First-principles data

RPBE run on Re at the Σ9 (114)[1-10] symmetric tilt grain boundary in bcc Mo, one solute atom per 0.84 nm² (remark: only its sign in r2SCAN was checked against measurements) finished: solute-induced change in the work of separation per solute atom in the Rice-Wang model, solute staying where cleavage leaves it (negative = embrittling) = 0.64 eV
r2SCAN meta-GGA run on N at the Σ13 (320) symmetric tilt grain boundary about [001] in fcc Cu, one segregated atom for every 0.69 nm² of boundary (remark: only its sign was checked against measurements) finished: Rice-Wang ΔW_sep per solute, most favorable free-surface site on either side of the fracture (< 0 embrittling) = -0.43 eV, ΔW_sep (solute at its lowest-energy fracture-surface site) = -0.10 J/m2
DFT (PBEsol) run on O at the (11-21)[1-100] symmetric tilt grain boundary in hcp Ru, one solute atom per 0.84 nm² (remark: only its sign in r2SCAN was checked against measurements) finished: solute-induced change in the work of separation per solute atom in the Rice-Wang model, solute staying where cleavage leaves it (negative = embrittling) = -3.81 eV